Computed values

bixbyite yttrium oxide, germanium incorporated on the yttrium sublattice adjacent to calcium incorporated on the yttrium sublattice (Ge_{Y}–Ca_{Y}), charge +2, spin 1, on the Y site with 6 O at a mean 2.28 Å and the Y site with 6 O at a mean 2.28 Å, about C1 symmetry | DD-PBE0 on HSE06 geometries | combined contribution of all calcium atoms to the net spin magnetisation 0.00 electrons | combined contribution of all germanium atoms to the net spin magnetisation -0.01 electrons | combined contribution of all oxygen atoms to the net spin magnetisation 2.06 electrons | combined contribution of all yttrium atoms to the net spin magnetisation -0.05 electrons